r2SCAN+rVV10//rev-vdW-DF2 predicts that the reaction CH3CH2OH* → CH3CHOH* + H* on Rh(111) precovered with 3.0 PF3 per nm² (1.01 nm² cell) (remark: the same calculation in rev-vdW-DF2 missed its lab check on clean surfaces' barriers; the slab's lower magnetic state isn't used) has an energy barrier for the surface reaction from the adsorbed initial state of 0.63 eV, a reverse activation energy relative to the separately adsorbed products of 0.88 eV and a coverage-induced shift of the transition-state energy from its clean-surface value, both relative to the gas phase of -0.21 eV.
optB88-vdW//rev-vdW-DF2 gives decomposition of adsorbed CHCCHCC to adsorbed CHCCHC and adsorbed atomic carbon on the Ir(100) surface (remark: the same calculation in rev-vdW-DF2 missed its lab check) an energy barrier for the surface reaction from the adsorbed initial state of 1.30 eV.
RPBE//rev-vdW-DF2 gives the reaction CH3OH* → CH3* + OH* on Ru(0001) precovered with 5.9 C2H5 per nm² (1.02 nm² cell) (remark: the program warned about an electronic state; a lower path, on which other bonds change too, may exist; the reactant is unbound in this method, so this means little) an energy barrier for the surface reaction from the adsorbed initial state of 2.79 eV.
r2SCAN+rVV10//rev-vdW-DF2 gives H abstraction from CH$_{3}$CH(CH$_{3}$)OH* forming CH$_{3}$C(CH$_{3}$)OH* and H* on Mo(110) functionalized with 2.3 acac per nm² (1.75 nm² cell, acac: acetylacetonate) (remark: the same calculation in rev-vdW-DF2 missed its lab check on clean surfaces' barriers; the layer has a lower arrangement that the search missed; the barrier may be too high, as the path starts above the reactants' lowest state) an energy barrier for the surface reaction from the adsorbed initial state of 1.16 eV and an energy of the activated complex relative to the reactant in the gas phase of 0.32 eV.